Relaxed structures from a DFT study of the etch step (*N)2(*NH)SiF + HF(g) + H2O(g) → (*N)(*NH)SiF2 + *NH + H2O(g) (HF breaking the Si-N back bond (to *N), with H2O as the proton's relay) on β-Si3N4(0001) with 6.0 F and 6.0 NH per nm²

They can include metastable forms, forms that only their symmetry keeps from distorting, and reference structures, such as a clean host or a free molecule. Many lattices were held, and may come from another functional. Learned potentials proposed many of the starting structures, and made any amorphous part.

A slab (10 F, 30 H, 60 N, 1 O and 45 Si atoms), relaxed in r2SCAN+rVV10 with the first 60 atoms held:
146
Lattice="13.1581 0 0 -6.5791 11.3953 0 0 0 25" pbc="T T F"
H 10.907 0.976 6
H 6.859 1.361 6
H 1.971 1.461 6
H 4.328 4.775 6
H 0.28 5.159 6
H 8.55 5.26 6
H -2.251 8.573 6
H 6.859 8.958 6
H 1.971 9.058 6
H 4.546 1.866 6.36
H -0.657 2.727 6.36
H 9.269 3.005 6.359
H -2.033 5.664 6.36
H 5.922 6.525 6.36
H 2.689 6.803 6.359
H 4.546 9.463 6.36
H -0.657 10.323 6.36
H -3.89 10.602 6.359
N 8.772 0 7.197
Si 10.487 0.212 7.197
Si 7.731 1.379 7.197
Si 1.52 2.207 7.197
N -0.203 2.392 7.197
N 4.609 2.426 7.197
N 8.752 2.779 7.197
N 2.193 3.798 7.197
Si 3.908 4.011 7.197
Si 1.152 5.177 7.197
Si 8.099 6.006 7.197
N -1.97 6.225 7.197
N 6.376 6.191 7.197
N 2.173 6.577 7.197
N -4.386 7.597 7.197
Si -2.672 7.809 7.197
Si 7.731 8.975 7.197
Si 1.52 9.804 7.197
N -0.203 9.989 7.197
N 4.609 10.023 7.197
N -4.406 10.375 7.197
N 4.386 0 8.649
N 10.985 1.02 8.649
N 1.97 1.372 8.649
N 6.783 1.406 8.649
Si 5.059 1.591 8.649
Si -1.152 2.42 8.649
Si 9.251 3.586 8.649
N -2.193 3.799 8.649
N 4.406 4.818 8.649
N 0.203 5.205 8.649
N 8.549 5.171 8.649
Si -1.52 5.389 8.649
Si 5.427 6.218 8.649
Si 2.672 7.384 8.649
N 4.386 7.597 8.649
N -2.173 8.617 8.649
N 1.97 8.969 8.649
N 6.782 9.003 8.649
Si 5.059 9.188 8.649
Si -1.152 10.017 8.649
Si -3.908 11.183 8.649
Si 10.486 0.198 10.086
Si 7.745 1.375 10.084
Si 1.504 2.186 10.146
N -0.219 2.389 10.085
N 4.631 2.421 10.099
N 8.753 2.788 10.097
Si 3.908 3.995 10.084
Si 1.165 5.174 10.087
Si 8.094 6.013 10.09
N -1.95 6.216 10.106
N 6.364 6.186 10.099
N 2.176 6.587 10.101
N -4.382 7.6 10.105
Si -2.666 7.801 10.094
Si 7.745 8.994 10.091
Si 1.504 9.804 10.091
N -0.223 9.981 10.105
N 4.622 10.011 10.102
N -4.406 10.408 10.115
N 2.194 11.385 10.094
N 2.196 3.79 10.154
N 10.94 1.027 11.523
N 6.804 1.349 11.523
Si -1.159 2.397 11.539
N 4.362 4.848 11.518
N 0.219 5.148 11.534
N 8.571 5.187 11.53
N -2.204 8.622 11.539
N 6.789 8.95 11.528
N 1.986 8.987 11.535
N 1.951 1.419 11.619
Si 5.094 1.584 11.554
Si 9.243 3.591 11.561
Si -1.51 5.373 11.566
Si 5.424 6.224 11.558
Si 2.665 7.4 11.563
Si 5.079 9.19 11.568
Si -1.171 10.011 11.572
Si -3.934 11.235 11.599
N 4.381 0.01 11.675
N 10.961 3.791 11.654
N 4.383 7.601 11.674
N -0.152 2.37 12.891
N 4.74 2.55 12.923
N 8.687 2.735 12.936
N 6.438 6.148 12.935
N -1.957 6.288 12.942
N 2.115 6.521 12.934
N -0.145 9.952 12.945
N 4.621 10.101 12.941
N -4.474 10.302 12.94
Si 10.467 0.231 12.972
Si 7.729 1.34 12.974
Si 3.986 4.036 12.956
Si 1.121 5.161 12.974
Si 8.126 5.999 12.975
Si -2.69 7.817 12.978
Si 7.726 8.919 12.969
Si 1.541 9.812 12.979
N 8.777 7.573 13.131
N 2.197 11.386 13.125
Si 1.498 2.072 13.284
N 2.242 3.79 13.348
H 4.612 1.976 13.749
H -0.672 2.577 13.736
H 9.138 3.01 13.801
H -1.96 5.755 13.805
H 5.986 6.451 13.79
H 2.546 6.809 13.807
H 4.668 9.587 13.813
H -0.608 10.212 13.809
H -4.008 10.562 13.801
F 2.737 1.195 13.951
F 4.395 4.888 14.244
F 6.756 8.874 14.24
F 2.039 8.981 14.248
F 10.92 1.07 14.25
F 6.781 1.309 14.258
F 0.195 5.117 14.262
F 8.615 5.177 14.253
F -2.234 8.65 14.26
H 2.301 3.917 14.407
F 0.98 2.168 14.923
H 1.806 3.228 16.139
O 2.35 4.035 16.125
H 3.189 3.802 16.534

A slab (10 F, 30 H, 60 N, 1 O and 45 Si atoms), relaxed in r2SCAN+rVV10 with the first 60 atoms held:
146
Lattice="13.1581 0 0 -6.5791 11.3953 0 0 0 25" pbc="T T F"
H 10.907 0.976 6
H 6.859 1.361 6
H 1.971 1.461 6
H 4.328 4.775 6
H 0.28 5.159 6
H 8.55 5.26 6
H -2.251 8.573 6
H 6.859 8.958 6
H 1.971 9.058 6
H 4.546 1.866 6.36
H -0.657 2.727 6.36
H 9.269 3.005 6.359
H -2.033 5.664 6.36
H 5.922 6.525 6.36
H 2.689 6.803 6.359
H 4.546 9.463 6.36
H -0.657 10.323 6.36
H -3.89 10.602 6.359
N 8.772 0 7.197
Si 10.487 0.212 7.197
Si 7.731 1.379 7.197
Si 1.52 2.207 7.197
N -0.203 2.392 7.197
N 4.609 2.426 7.197
N 8.752 2.779 7.197
N 2.193 3.798 7.197
Si 3.908 4.011 7.197
Si 1.152 5.177 7.197
Si 8.099 6.006 7.197
N -1.97 6.225 7.197
N 6.376 6.191 7.197
N 2.173 6.577 7.197
N -4.386 7.597 7.197
Si -2.672 7.809 7.197
Si 7.731 8.975 7.197
Si 1.52 9.804 7.197
N -0.203 9.989 7.197
N 4.609 10.023 7.197
N -4.406 10.375 7.197
N 4.386 0 8.649
N 10.985 1.02 8.649
N 1.97 1.372 8.649
N 6.783 1.406 8.649
Si 5.059 1.591 8.649
Si -1.152 2.42 8.649
Si 9.251 3.586 8.649
N -2.193 3.799 8.649
N 4.406 4.818 8.649
N 0.203 5.205 8.649
N 8.549 5.171 8.649
Si -1.52 5.389 8.649
Si 5.427 6.218 8.649
Si 2.672 7.384 8.649
N 4.386 7.597 8.649
N -2.173 8.617 8.649
N 1.97 8.969 8.649
N 6.782 9.003 8.649
Si 5.059 9.188 8.649
Si -1.152 10.017 8.649
Si -3.908 11.183 8.649
Si 10.487 0.198 10.086
Si 7.745 1.375 10.084
Si 1.504 2.186 10.146
N -0.219 2.389 10.085
N 4.631 2.421 10.099
N 8.753 2.788 10.097
Si 3.908 3.994 10.084
Si 1.165 5.174 10.087
Si 8.094 6.012 10.09
N -1.95 6.216 10.106
N 6.364 6.185 10.099
N 2.176 6.587 10.101
N -4.383 7.6 10.102
Si -2.666 7.801 10.094
Si 7.745 8.994 10.091
Si 1.504 9.804 10.091
N -0.222 9.981 10.105
N 4.622 10.01 10.102
N -4.406 10.407 10.115
N 2.194 11.385 10.094
N 2.196 3.79 10.154
N 10.94 1.027 11.523
N 6.804 1.348 11.523
Si -1.159 2.397 11.539
N 4.362 4.848 11.519
N 0.219 5.148 11.534
N 8.571 5.187 11.529
N -2.203 8.622 11.539
N 1.986 8.986 11.535
N 6.79 8.95 11.528
N 1.951 1.419 11.619
Si 5.094 1.584 11.555
Si 9.243 3.591 11.562
Si -1.51 5.373 11.566
Si 5.424 6.224 11.559
Si 2.665 7.4 11.562
Si 5.079 9.19 11.568
Si -1.171 10.011 11.572
Si -3.935 11.235 11.599
N 4.381 0.01 11.674
N 10.961 3.79 11.654
N 4.383 7.601 11.674
N -0.151 2.369 12.891
N 4.741 2.55 12.923
N 8.687 2.735 12.936
N 6.438 6.148 12.935
N -1.957 6.288 12.942
N 2.114 6.522 12.934
N -0.145 9.951 12.945
N 4.621 10.101 12.941
N -4.475 10.303 12.94
Si 10.467 0.231 12.972
Si 7.729 1.339 12.973
Si 3.986 4.036 12.957
Si 1.121 5.162 12.974
Si 8.126 5.999 12.975
Si -2.69 7.817 12.978
Si 7.727 8.919 12.969
Si 1.541 9.811 12.979
N 8.777 7.573 13.131
N 2.197 11.385 13.125
Si 1.497 2.072 13.286
N 2.241 3.791 13.349
H 4.614 1.976 13.749
H -0.673 2.575 13.736
H 9.137 3.011 13.802
H -1.961 5.755 13.805
H 5.987 6.453 13.79
H 2.546 6.81 13.806
H 4.668 9.588 13.813
H -0.608 10.211 13.809
H -4.011 10.565 13.802
F 2.738 1.195 13.95
F 10.92 1.07 14.25
F 4.394 4.885 14.247
F 6.756 8.875 14.24
F 2.04 8.98 14.248
F 6.783 1.307 14.258
F 0.193 5.119 14.261
F 8.615 5.177 14.253
F -2.234 8.65 14.26
H 2.297 3.919 14.405
F 0.981 2.168 14.924
O 2.314 4.076 16.126
H 1.781 3.263 16.158
H 3.148 3.872 16.559

A slab (10 F, 30 H, 60 N, 1 O and 45 Si atoms), relaxed in r2SCAN+rVV10 with the first 60 atoms held:
146
Lattice="13.1581 0 0 -6.5791 11.3953 0 0 0 25" pbc="T T F"
H 10.907 0.976 6
H 6.859 1.361 6
H 1.971 1.461 6
H 4.328 4.775 6
H 0.28 5.159 6
H 8.55 5.26 6
H -2.251 8.573 6
H 6.859 8.958 6
H 1.971 9.058 6
H 4.546 1.866 6.36
H -0.657 2.727 6.36
H 9.269 3.005 6.359
H -2.033 5.664 6.36
H 5.922 6.525 6.36
H 2.689 6.803 6.359
H 4.546 9.463 6.36
H -0.657 10.323 6.36
H -3.89 10.602 6.359
N 8.772 0 7.197
Si 10.487 0.212 7.197
Si 7.731 1.379 7.197
Si 1.52 2.207 7.197
N -0.203 2.392 7.197
N 4.609 2.426 7.197
N 8.752 2.779 7.197
N 2.193 3.798 7.197
Si 3.908 4.011 7.197
Si 1.152 5.177 7.197
Si 8.099 6.006 7.197
N -1.97 6.225 7.197
N 6.376 6.191 7.197
N 2.173 6.577 7.197
N -4.386 7.597 7.197
Si -2.672 7.809 7.197
Si 7.731 8.975 7.197
Si 1.52 9.804 7.197
N -0.203 9.989 7.197
N 4.609 10.023 7.197
N -4.406 10.375 7.197
N 4.386 0 8.649
N 10.985 1.02 8.649
N 1.97 1.372 8.649
N 6.783 1.406 8.649
Si 5.059 1.591 8.649
Si -1.152 2.42 8.649
Si 9.251 3.586 8.649
N -2.193 3.799 8.649
N 4.406 4.818 8.649
N 0.203 5.205 8.649
N 8.549 5.171 8.649
Si -1.52 5.389 8.649
Si 5.427 6.218 8.649
Si 2.672 7.384 8.649
N 4.386 7.597 8.649
N -2.173 8.617 8.649
N 1.97 8.969 8.649
N 6.782 9.003 8.649
Si 5.059 9.188 8.649
Si -1.152 10.017 8.649
Si -3.908 11.183 8.649
N 8.78 0.016 10.099
Si 10.498 0.209 10.095
Si 7.74 1.394 10.09
Si 1.485 2.181 10.139
N -0.232 2.406 10.099
N 4.606 2.408 10.103
N 8.751 2.801 10.102
Si 3.905 3.997 10.108
Si 1.159 5.175 10.108
Si 8.086 6.008 10.09
N -1.953 6.22 10.097
N 6.362 6.193 10.097
N 2.183 6.584 10.097
N 8.773 7.59 10.113
Si -2.667 7.798 10.09
Si 7.74 8.972 10.089
Si 1.518 9.826 10.079
N -0.208 9.988 10.093
N 4.629 10.02 10.102
N -4.355 10.335 10.072
N 2.189 3.77 10.169
N 10.971 1.037 11.546
N 6.796 1.398 11.536
Si -1.2 2.47 11.545
N 8.547 5.2 11.539
Si 2.665 7.433 11.542
N -2.175 8.603 11.538
N 2.001 9.023 11.514
Si -3.855 11.119 11.529
N 1.829 1.211 11.561
Si 5.079 1.589 11.564
Si 9.228 3.62 11.563
N 10.938 3.837 11.625
N 4.391 4.819 11.554
N 0.226 5.211 11.558
Si -1.492 5.404 11.565
Si 5.416 6.214 11.558
N 4.39 7.6 11.635
N 6.809 9.022 11.552
Si 5.076 9.188 11.567
Si -1.136 9.987 11.56
N -2.164 11.386 11.639
N 4.561 2.461 12.93
N -0.16 2.559 12.896
N 8.703 2.761 12.945
N 6.437 6.219 12.926
N 2.08 6.654 12.929
N -0.128 9.951 12.938
N 4.503 10.044 12.924
N -4.305 10.253 12.933
Si 10.454 0.219 12.973
Si 0.975 1.33 13.037
Si 7.727 1.38 12.982
Si 3.963 4.041 13.03
Si 1.157 5.24 13.02
Si 8.112 6.023 12.982
N -1.984 6.27 12.953
Si -2.678 7.804 12.98
Si 7.76 8.943 12.987
Si 1.561 9.829 12.97
N 8.761 0.025 13.119
N -4.369 7.585 13.145
N 2.301 4.04 13.374
F 0.103 0.073 13.477
H -0.657 2.876 13.736
H -3.642 10.325 13.697
H 4.48 1.894 13.766
H 9.137 3.083 13.805
H -2.086 5.675 13.77
H 5.966 6.44 13.795
H 2.61 6.865 13.767
H 4.631 9.566 13.809
H -0.594 10.178 13.808
H 2.043 3.358 14.07
F 10.911 1.01 14.288
F 6.772 1.363 14.26
F 1.93 1.475 14.315
F 4.642 4.775 14.284
F 0.183 5.242 14.289
F 8.571 5.195 14.265
F -2.211 8.656 14.255
F 6.795 8.931 14.258
F 2.037 9.041 14.273
O -1.902 3.572 15.088
H 11.025 2.711 15.455
H -1.437 4.049 15.783

A slab (10 F, 30 H, 60 N, 1 O and 45 Si atoms), relaxed in r2SCAN+rVV10 with the first 60 atoms held:
146
Lattice="13.1581 0 0 -6.5791 11.3953 0 0 0 25" pbc="T T F"
H 10.907 0.976 6
H 6.859 1.361 6
H 1.971 1.461 6
H 4.328 4.775 6
H 0.28 5.159 6
H 8.55 5.26 6
H -2.251 8.573 6
H 6.859 8.958 6
H 1.971 9.058 6
H 4.546 1.866 6.36
H -0.657 2.727 6.36
H 9.269 3.005 6.359
H -2.033 5.664 6.36
H 5.922 6.525 6.36
H 2.689 6.803 6.359
H 4.546 9.463 6.36
H -0.657 10.323 6.36
H -3.89 10.602 6.359
N 8.772 0 7.197
Si 10.487 0.212 7.197
Si 7.731 1.379 7.197
Si 1.52 2.207 7.197
N -0.203 2.392 7.197
N 4.609 2.426 7.197
N 8.752 2.779 7.197
N 2.193 3.798 7.197
Si 3.908 4.011 7.197
Si 1.152 5.177 7.197
Si 8.099 6.006 7.197
N -1.97 6.225 7.197
N 6.376 6.191 7.197
N 2.173 6.577 7.197
N -4.386 7.597 7.197
Si -2.672 7.809 7.197
Si 7.731 8.975 7.197
Si 1.52 9.804 7.197
N -0.203 9.989 7.197
N 4.609 10.023 7.197
N -4.406 10.375 7.197
N 4.386 0 8.649
N 10.985 1.02 8.649
N 1.97 1.372 8.649
N 6.783 1.406 8.649
Si 5.059 1.591 8.649
Si -1.152 2.42 8.649
Si 9.251 3.586 8.649
N -2.193 3.799 8.649
N 4.406 4.818 8.649
N 0.203 5.205 8.649
N 8.549 5.171 8.649
Si -1.52 5.389 8.649
Si 5.427 6.218 8.649
Si 2.672 7.384 8.649
N 4.386 7.597 8.649
N -2.173 8.617 8.649
N 1.97 8.969 8.649
N 6.782 9.003 8.649
Si 5.059 9.188 8.649
Si -1.152 10.017 8.649
Si -3.908 11.183 8.649
N 8.772 0.002 10.105
Si 10.489 0.201 10.091
Si 7.74 1.389 10.094
Si 1.508 2.21 10.092
N -0.218 2.383 10.097
N 4.62 2.413 10.106
N 8.755 2.795 10.103
N 2.191 3.797 10.107
Si 3.909 3.999 10.091
Si 1.158 5.185 10.093
Si 8.089 6.008 10.094
N -1.955 6.216 10.102
N 6.361 6.186 10.102
N 2.176 6.593 10.103
N -4.384 7.597 10.103
Si -2.667 7.797 10.094
Si 7.741 8.982 10.091
Si 1.509 9.81 10.091
N -0.219 9.985 10.105
N 4.622 10.013 10.101
N -4.402 10.393 10.105
N 10.962 1.02 11.539
N 1.979 1.394 11.544
N 6.8 1.384 11.544
N 4.369 4.825 11.535
N 0.215 5.182 11.541
N 8.564 5.195 11.54
N -2.2 8.613 11.543
N 1.994 9 11.535
N 6.796 8.973 11.535
Si 5.082 1.587 11.573
Si -1.169 2.412 11.555
Si 9.245 3.605 11.571
N -2.193 3.801 11.641
Si -1.505 5.388 11.571
Si 5.413 6.205 11.564
Si 2.666 7.407 11.564
Si 5.08 9.182 11.563
Si -1.162 9.997 11.573
Si -3.914 11.198 11.573
N 4.385 7.598 11.658
N -2.192 11.394 11.673
N -0.156 2.396 12.935
N 4.604 2.495 12.945
N 6.426 6.165 12.938
N 2.121 6.552 12.942
N -0.139 9.953 12.946
N 4.61 10.082 12.939
N -4.469 10.342 12.949
Si 10.472 0.217 12.978
Si 7.745 1.366 12.987
Si 1.528 2.235 12.972
N 8.722 2.744 12.954
Si 3.886 4.027 12.979
Si 1.155 5.166 12.98
Si 8.111 6.015 12.986
N -1.981 6.272 12.956
Si -2.691 7.806 12.987
Si 7.731 8.945 12.98
Si 1.547 9.82 12.98
N 8.779 0.004 13.137
N 2.192 3.805 13.135
N 8.771 7.594 13.132
H -0.606 2.867 13.715
H 4.662 1.983 13.818
H 9.23 3.006 13.798
H -2.045 5.693 13.793
H 5.956 6.381 13.81
H 2.556 6.844 13.81
H 4.617 9.548 13.8
H -0.605 10.191 13.814
H -3.983 10.587 13.804
F 10.963 1.005 14.282
F 6.776 1.336 14.257
F 1.98 1.426 14.282
F 4.347 4.862 14.259
F 0.228 5.142 14.278
F 8.565 5.205 14.273
F -2.235 8.665 14.255
F 6.772 8.932 14.257
F 2.048 9 14.256
F 10.89 3.859 14.922
H -1.641 3.366 15.468
H -0.63 1.583 15.664
O -0.593 2.425 16.136
H 0.329 2.702 16.118

A slab (10 F, 30 H, 60 N, 1 O and 45 Si atoms), relaxed in r2SCAN+rVV10 with the first 60 atoms held:
146
Lattice="13.1581 0 0 -6.5791 11.3953 0 0 0 25" pbc="T T F"
H 10.907 0.976 6
H 6.859 1.361 6
H 1.971 1.461 6
H 4.328 4.775 6
H 0.28 5.159 6
H 8.55 5.26 6
H -2.251 8.573 6
H 6.859 8.958 6
H 1.971 9.058 6
H 4.546 1.866 6.36
H -0.657 2.727 6.36
H 9.269 3.005 6.359
H -2.033 5.664 6.36
H 5.922 6.525 6.36
H 2.689 6.803 6.359
H 4.546 9.463 6.36
H -0.657 10.323 6.36
H -3.89 10.602 6.359
N 8.772 0 7.197
Si 10.487 0.212 7.197
Si 7.731 1.379 7.197
Si 1.52 2.207 7.197
N -0.203 2.392 7.197
N 4.609 2.426 7.197
N 8.752 2.779 7.197
N 2.193 3.798 7.197
Si 3.908 4.011 7.197
Si 1.152 5.177 7.197
Si 8.099 6.006 7.197
N -1.97 6.225 7.197
N 6.376 6.191 7.197
N 2.173 6.577 7.197
N -4.386 7.597 7.197
Si -2.672 7.809 7.197
Si 7.731 8.975 7.197
Si 1.52 9.804 7.197
N -0.203 9.989 7.197
N 4.609 10.023 7.197
N -4.406 10.375 7.197
N 4.386 0 8.649
N 10.985 1.02 8.649
N 1.97 1.372 8.649
N 6.783 1.406 8.649
Si 5.059 1.591 8.649
Si -1.152 2.42 8.649
Si 9.251 3.586 8.649
N -2.193 3.799 8.649
N 4.406 4.818 8.649
N 0.203 5.205 8.649
N 8.549 5.171 8.649
Si -1.52 5.389 8.649
Si 5.427 6.218 8.649
Si 2.672 7.384 8.649
N 4.386 7.597 8.649
N -2.173 8.617 8.649
N 1.97 8.969 8.649
N 6.782 9.003 8.649
Si 5.059 9.188 8.649
Si -1.152 10.017 8.649
Si -3.908 11.183 8.649
N 8.772 0 10.104
Si 10.489 0.202 10.091
Si 7.739 1.386 10.092
Si 1.506 2.21 10.091
N -0.221 2.382 10.105
N 4.619 2.415 10.104
N 8.756 2.793 10.104
N 2.192 3.797 10.103
Si 3.908 4 10.091
Si 1.159 5.184 10.093
Si 8.089 6.008 10.093
N -1.959 6.213 10.104
N 6.362 6.186 10.103
N 2.178 6.591 10.101
N -4.387 7.597 10.103
Si -2.67 7.797 10.091
Si 7.741 8.984 10.091
Si 1.509 9.808 10.091
N -0.219 9.983 10.104
N 4.623 10.014 10.101
N -4.403 10.393 10.103
N 10.955 1.021 11.539
N 1.99 1.398 11.538
N 6.792 1.374 11.536
N 4.37 4.826 11.534
N 0.215 5.175 11.537
N 8.572 5.195 11.537
N -2.211 8.622 11.536
N 1.993 8.994 11.533
N 6.796 8.98 11.537
Si 5.076 1.59 11.571
Si -1.16 2.405 11.58
Si 9.246 3.601 11.571
Si -1.502 5.385 11.571
Si 5.417 6.203 11.568
Si 2.669 7.401 11.564
Si 5.079 9.183 11.563
Si -1.166 10 11.569
Si -3.915 11.201 11.569
N 4.385 -0.001 11.673
N -2.192 3.797 11.666
N 4.39 7.598 11.662
N 4.608 2.501 12.943
N 8.699 2.737 12.946
N 6.437 6.157 12.942
N -1.971 6.291 12.947
N 2.125 6.545 12.938
N -0.149 9.941 12.945
N 4.603 10.082 12.942
N -4.464 10.342 12.949
Si 10.451 0.214 12.969
Si 7.727 1.352 12.98
Si 1.535 2.233 12.972
N -0.148 2.36 12.957
Si 3.883 4.03 12.98
Si 1.15 5.164 12.984
Si 8.123 6.014 12.983
Si -2.693 7.817 12.979
Si 7.73 8.947 12.98
Si 1.536 9.809 12.976
N 2.19 3.805 13.132
N 8.771 7.595 13.133
N 2.183 11.389 13.126
H 4.66 1.988 13.816
H -0.574 2.7 13.825
H 9.152 3.013 13.811
H -1.921 5.771 13.818
H 5.965 6.367 13.814
H 2.547 6.841 13.811
H 4.525 9.515 13.78
H -0.613 10.174 13.815
H -3.917 10.536 13.781
F 10.918 1.011 14.272
F 6.765 1.327 14.253
F 2.05 1.405 14.254
F 4.35 4.869 14.254
F 0.201 5.182 14.255
F 8.612 5.194 14.258
F -2.242 8.673 14.251
F 6.774 8.947 14.261
F 2.047 8.995 14.252
H 12.531 0.126 15.47
H 0.812 0.627 15.574
F -0.804 2.984 15.699
H -0.547 2.078 15.93
O -0.029 0.613 16.051

A slab (10 F, 30 H, 60 N, 1 O and 45 Si atoms), relaxed in r2SCAN+rVV10 with the first 60 atoms held:
146
Lattice="13.1581 0 0 -6.5791 11.3953 0 0 0 25" pbc="T T F"
H 10.907 0.976 6
H 6.859 1.361 6
H 1.971 1.461 6
H 4.328 4.775 6
H 0.28 5.159 6
H 8.55 5.26 6
H -2.251 8.573 6
H 6.859 8.958 6
H 1.971 9.058 6
H 4.546 1.866 6.36
H -0.657 2.727 6.36
H 9.269 3.005 6.359
H -2.033 5.664 6.36
H 5.922 6.525 6.36
H 2.689 6.803 6.359
H 4.546 9.463 6.36
H -0.657 10.323 6.36
H -3.89 10.602 6.359
N 8.772 0 7.197
Si 10.487 0.212 7.197
Si 7.731 1.379 7.197
Si 1.52 2.207 7.197
N -0.203 2.392 7.197
N 4.609 2.426 7.197
N 8.752 2.779 7.197
N 2.193 3.798 7.197
Si 3.908 4.011 7.197
Si 1.152 5.177 7.197
Si 8.099 6.006 7.197
N -1.97 6.225 7.197
N 6.376 6.191 7.197
N 2.173 6.577 7.197
N -4.386 7.597 7.197
Si -2.672 7.809 7.197
Si 7.731 8.975 7.197
Si 1.52 9.804 7.197
N -0.203 9.989 7.197
N 4.609 10.023 7.197
N -4.406 10.375 7.197
N 4.386 0 8.649
N 10.985 1.02 8.649
N 1.97 1.372 8.649
N 6.783 1.406 8.649
Si 5.059 1.591 8.649
Si -1.152 2.42 8.649
Si 9.251 3.586 8.649
N -2.193 3.799 8.649
N 4.406 4.818 8.649
N 0.203 5.205 8.649
N 8.549 5.171 8.649
Si -1.52 5.389 8.649
Si 5.427 6.218 8.649
Si 2.672 7.384 8.649
N 4.386 7.597 8.649
N -2.173 8.617 8.649
N 1.97 8.969 8.649
N 6.782 9.003 8.649
Si 5.059 9.188 8.649
Si -1.152 10.017 8.649
Si -3.908 11.183 8.649
N 8.771 0.002 10.103
Si 10.488 0.202 10.092
Si 7.74 1.389 10.094
Si 1.509 2.21 10.091
N -0.217 2.385 10.097
N 4.62 2.413 10.107
N 8.754 2.796 10.103
N 2.191 3.798 10.109
Si 3.909 3.999 10.092
Si 1.158 5.186 10.093
Si 8.089 6.008 10.094
N -1.954 6.215 10.103
N 6.361 6.186 10.102
N 2.175 6.593 10.102
N -4.384 7.597 10.104
Si -2.666 7.797 10.094
Si 7.742 8.982 10.091
Si 1.509 9.81 10.091
N -0.219 9.984 10.105
N 4.622 10.014 10.101
N -4.401 10.392 10.105
N 10.956 1.023 11.536
N 1.988 1.396 11.542
N 6.8 1.383 11.544
N 4.368 4.825 11.536
N 0.214 5.181 11.542
N 8.563 5.195 11.54
N -2.198 8.611 11.545
N 1.995 9 11.534
N 6.797 8.974 11.536
Si 5.083 1.586 11.573
Si -1.171 2.41 11.554
Si 9.243 3.604 11.572
N -2.195 3.8 11.64
Si -1.507 5.386 11.572
Si 5.413 6.206 11.564
Si 2.669 7.409 11.561
Si 5.081 9.185 11.564
Si -1.16 9.995 11.574
Si -3.911 11.197 11.571
N 4.387 7.599 11.656
N -2.19 11.392 11.673
N -0.155 2.384 12.929
N 4.605 2.493 12.946
N 6.425 6.165 12.939
N 2.125 6.55 12.938
N -0.136 9.951 12.946
N 4.611 10.086 12.938
N -4.465 10.342 12.948
Si 10.475 0.223 12.982
Si 7.745 1.364 12.987
Si 1.526 2.228 12.971
N 8.719 2.744 12.954
Si 3.887 4.025 12.979
Si 1.16 5.166 12.975
Si 8.11 6.015 12.986
N -1.982 6.268 12.959
Si -2.691 7.804 12.987
Si 7.733 8.946 12.98
Si 1.551 9.821 12.98
N 8.781 0.004 13.137
N 2.191 3.802 13.141
N 8.771 7.593 13.132
H 4.681 1.988 13.821
H -0.637 2.723 13.755
H 9.235 2.996 13.797
H -2.075 5.68 13.786
H 5.956 6.389 13.809
H 2.557 6.847 13.806
H 4.647 9.565 13.807
H -0.603 10.187 13.815
H -3.975 10.584 13.802
F 10.964 1.024 14.271
F 6.773 1.333 14.255
F 1.971 1.424 14.287
F 4.346 4.858 14.262
F 0.249 5.162 14.292
F 8.568 5.205 14.272
F -2.234 8.663 14.255
F 6.774 8.935 14.258
F 2.05 8.996 14.254
F 10.878 3.835 14.939
H -1.557 3.475 15.467
H 0.461 3.614 15.816
H 0.114 2.115 15.968
O -0.221 3.005 16.13
